Computed values

Crystal & Case & Theory & Remark & Result \\
\hline
bare Mo(110) & Al atom (bonded to 3 N, and to 3 Mo of the surface) of intact adsorbed Al(NMe2)3, coverage 0.89 per nm² & r2SCAN ΔSCF on r2SCAN+rVV10 geometries & not checked against measurements & core-level Al 2p3/2 binding-energy shift (relative to Al bonded to 3 N in gaseous Al(NMe2)3, after adding the adsorbate-free surface's work function) -0.61 eV; initial-state part of the Al 2p3/2 shift (relative to Al bonded to 3 N in gaseous Al(NMe2)3, after adding the adsorbate-free surface's work function) 1.95 eV; final-state (screening) part of the Al 2p3/2 shift (relative to Al bonded to 3 N in gaseous Al(NMe2)3, after adding the adsorbate-free surface's work function) -2.56 eV \\
bare, unpassivated (101̄0) AlN & surface Al atom (bonded to 3 N, and to I of the adsorbate; level with the adsorbate-free surface's top heavy atom) beside reacted SiH2I2 (split into H2ISi (on Al and N) and I (on Al)), coverage 1.08 per nm² & HSE06 ΔSCF on r2SCAN+rVV10 geometries & its lab check passed, but had no case like this; other products may be lower & aluminum 2p3/2 core-electron binding energy shift (ΔCEBE) from the same level in the substrate 1.22 eV \\
clean amorphous Al₂O₃ surface & surface Al atom (bonded to 3 O, and to Cl of the adsorbate; 0.2 Å below the adsorbate-free surface's top heavy atom) beside intact adsorbed ZrCl4, coverage 0.90 per nm² & r2SCAN ΔSCF on r2SCAN+rVV10 geometries & its lab check passed, but had no case like this; one small patch, and a learned potential made the glass; at best metastable, as a reacted form is lower & aluminum 2p3/2 core-electron binding energy shift (ΔCEBE) from the same level in the substrate 0.04 eV; Al 2p3/2 XPS shift due to initial-state effects, measured from the substrate's own peak -0.06 eV; screening component of the substrate-referenced aluminum 2p3/2 binding-energy shift 0.10 eV \\
bare, unpassivated (110) GaAs & Al atom (in C2H6Al; bonded to 2 C, and to 2 As of the surface) of the adsorbed product of the step AlMe3 → AlMe2* + Me*, coverage 0.74 per nm² & HSE06 ΔSCF on r2SCAN+rVV10 geometries & not checked against measurements; the product may have lower forms & Al 2p3/2 binding energy shift relative to Al bonded to 3 C in gas-phase trimethylaluminum -1.34 eV \\